[r2SCAN+U] MgFe5V6O24 in P-1: formation energy = -2.1 eV per atom
[r2SCAN0] Ca15 O16 Pd1 in #131: formation energy = -2.6 eV per atom